DFT results

Task: estimate the HSE06-D3(BJ)//r2SCAN+rVV10 result for the etch step (*Si)GeH2F + H(g) → *Si• + GeH3F(g) (H• breaking the last Ge-Si back bond, from the Ge side) on Si(111), with one H on each top Si atom (1.15 nm² cell) (remark: this method missed its lab check on barriers; no saddle was found; semilocal DFT tends to lower or remove radicals' barriers).
Answer: overall energy barrier (largest increase from any state to a subsequent one, including desorption) 0.32 eV

Q: What does RPBE//r2SCAN+rVV10 give for the ligand transfer F* + TiCl4 → Cl* + TiFCl3, which hands Cl to a top Al atom (originally bonded to 3 O and 3 F) on fluorinated α-Al2O3(0001), with 15.3 F per nm² (1.37 nm² cell) (remark: r2SCAN+rVV10 missed its lab check on barriers; a surface atom is also pulled from its site; the product has a lower form)?
A: The overall barrier including desorption (largest rise from any state to a later one) is 3.20 eV.

Q: What does RPBE//r2SCAN+rVV10 give for the etch step *AgCl + *Cl → AgCl2(g) (the Ag is an adatom, and takes Cl from the terrace) on (111) surface of silver carrying 3.5 Cl per nm² on the terrace (1.15 nm² supercell) (remark: not checked against measurements; the open-shell product is less sure; the product is barely a minimum)?
A: The overall barrier including desorption (largest rise from any state to a later one) is 1.65 eV.

Task: estimate the RPBE on rescaled rev-vdW-DF2 geometries result for outward diffusion of H at the Mo(110) surface (1.8 H atoms/nm², from its most stable site up to 2.15 Å deep to that on the surface).
Answer: overall activation energy (no ZPE) 0.02 eV

Q: What does BEEF-vdW on rescaled rev-vdW-DF2 geometries give for outward diffusion of O at the Al/Sc-terminated Al3Sc(111) surface (1.1 O atoms/nm², from its most stable site up to 2.15 Å deep to that on the surface) (remark: not checked against measurements)?
A: The overall activation energy (no ZPE) is 0.34 eV.

Task: estimate the r2SCAN+rVV10 on rescaled rev-vdW-DF2 geometries result for hydrogen ingress at the Co/Si-terminated (100) face of CoSi (1.3 H atoms per nm², from the lowest-energy adsorption site to the lowest-energy subsurface site at depth ≤ 2.15 Å) (remark: not checked against measurements; the slab may have a lower magnetic state).
Answer: overall activation energy (no ZPE) 1.08 eV

Q: What does rev-vdW-DF2 give for outward C diffusion at CoSi2(111) (Si-terminated) (C areal density 2.0 nm⁻², from the energetically preferred site 2.58–5.16 Å below the surface to that in the top 2.58 Å) (remark: not checked against measurements; the thin clean slab is slightly more stable with its upper planes slid; a whole plane shifted sideways, so it may depend on the slab's size; metastable, as a structure with a displaced host atom lies lower; the saddle leads to a state with a displaced host atom)?
A: The overall activation energy (no ZPE) is 0.70 eV, the barrier zero-point correction ΔZPE is -0.05 eV and the attempt frequency ν0 (T = 300 °C) is 8.6e+12 s⁻¹.

Task: estimate the BEEF-vdW on rescaled rev-vdW-DF2 geometries result for N outdiffusion at θ-CuAl2(001) (Al termination) (subsurface (up to 2.15 Å deep) → surface, most stable site of each, for the weakest-bound N at 9.6 atoms/nm² (7/cell), others still adsorbed) (remark: not checked against measurements; the layer reconstructs the surface, and other reconstructions may be lower; a whole plane shifted sideways, so it may depend on the slab's size; metastable, as a structure with another adatom moved lies lower; a lower route may have been missed).
Answer: overall activation energy (no ZPE) 1.03 eV

Task: estimate the rev-vdW-DF2 result for C penetration into Ta(110) (1.6 C atoms per nm², from the lowest-energy adsorption site to the lowest-energy subsurface site at depth ≤ 2.15 Å).
Answer: overall activation energy (no ZPE) 1.31 eV, barrier zero-point correction ΔZPE -0.03 eV and attempt frequency ν0 (T = 300 °C) 6.8e+12 s⁻¹

Q: What does RPBE//r2SCAN+rVV10 give for the etch step *PtCl3 + *Cl → PtCl4(g) (the Pt is an adatom, and takes Cl from the terrace) on (111) surface of platinum carrying 5.6 Cl per nm² on the terrace (1.07 nm² supercell) (remark: not checked against measurements; a higher saddle may lie on the way; its electronic state is in doubt; the open-shell product is less sure)?
A: The overall barrier including desorption (largest rise from any state to a later one) is 1.73 eV.

Q: What does BEEF-vdW on rescaled rev-vdW-DF2 geometries give for inward diffusion of O at the ferromagnetic Co(0001) surface (2.1 O atoms per nm², from the lowest-energy adsorption site to the lowest-energy subsurface site at depth ≤ 2.15 Å)?
A: The overall activation energy (no ZPE) is 2.56 eV.

Q: What does RPBE on rescaled rev-vdW-DF2 geometries give for outward diffusion of H at the Sc-terminated ScSi(010) surface (axes c < a < b, 1.7 H atoms/nm², from its most stable site up to 2.15 Å deep to that on the surface) (remark: not checked against measurements)?
A: The overall activation energy (no ZPE) is 0.57 eV.